HSE run on ScInSi₂O₇ [Imma], -3% (001) biaxial strain finished: calculated minimum vertical band gap = 5.312 eV
PET-OMat-S (machine-learned potential) run on Co₂Cu₃Al₄ [Pmmm] finished: ΔHf = 0.2 eV/atom
r²SCAN run on PbBrCl [Cmmm], using the CaBrCl cell parameters finished: lowest Γ-point phonon frequency excluding acoustic modes (imaginary reported as negative) = -62.89 1/cm
r²SCAN run on infinite-layer LaNiO₂ (remark: doubtful) finished: Voigt–Reuss–Hill shear modulus = 73.86 GPa, Young's modulus (Voigt–Reuss–Hill average) = 191.8 GPa, c11 = 321.0 GPa, c12 = 121.6 GPa, c13 = 77.41 GPa, c33 = 253.4 GPa
GGA-PBEsol run on NiAgIr₆ [P4/mmm], using the PtAgIr₆ cell parameters finished: polycrystalline shear wave velocity = 2.488 km/s, Debye temperature from elastic wave velocities = 340.0 K
PET-OMat-S (machine-learned potential) run on Hf₂Ni₂SiGe₃ [Amm2] finished: cell volume per atom = 16 Å3/atom
r²SCAN run on CoRhPtNi [Pmmm] finished: mean density of states in a window of roughly ±0.2 eV centred on EF = 0.713 states/eV per atom, mean Fermi speed = 4.608 10⁵ m/s, spin polarization ratio near the Fermi energy = -53.64 %, largest local spin magnetic moment μ_spin = 2.265 Bohr magnetons
GGA-PBEsol run on Sn₇Ga₂O₆ [C2/m] finished: mean density of states in a window of roughly ±0.4 eV centred on EF = 0.225 states/eV per atom